Q: What does rev-vdW-DF2 give for an ordered monolayer of the amine C4H11N (R-NH2 → RNH2*, R = butyl) on unmodified ZrO2(001) in the monoclinic phase (areal density 3.73 nm⁻², 1-molecule supercell) (remark: this kind of calculation missed its lab check; such changes were mostly too negative; the surface may rebuild to a lower form)?
A: The work function shift ΔΦ on coating (vacuum-level step, excluding band bending) is -2.35 eV.

Task: estimate the r2SCAN+rVV10 on rev-vdW-DF2 geometries result for an ordered monolayer of the phosphonic acid C11H23O3P (R-PO(OH)2 → RPO3H* + H*, R = undec-10-enyl, H* on a surface anion) on unfunctionalized GaN(10-10) (areal density 4.06 nm⁻², 2-molecule supercell) (remark: this kind of calculation missed its lab check; such changes were mostly too negative; protons moved, so the layer isn't quite the equation's product).
Answer: work function shift ΔΦ on coating (vacuum-level step, excluding band bending) 0.87 eV

Task: estimate the BEEF-vdW on rev-vdW-DF2 geometries result for an ordered monolayer of the phosphonic acid C2H7O3P (R-PO(OH)2 → RPO3H* + ½ H2, R = ethyl) on bare Pt(111) (3.75 molecules per nm², 1 per cell) (remark: this kind of calculation missed its lab check; such changes were mostly too negative).
Answer: work function shift ΔΦ on coating -1.59 eV

Task: estimate the rev-vdW-DF2 result for an ordered monolayer of the amine C4H11N (R-NH2 → RNH2*, R = butyl) on clean (001) surface of tetragonal, β-Mo2N-structured W2N (areal density 5.46 nm⁻², 1-molecule supercell) (remark: this kind of calculation missed its lab check; such changes were mostly too negative; its size may be too small, as electrons can leak through the layer).
Answer: work function shift ΔΦ on coating -2.54 eV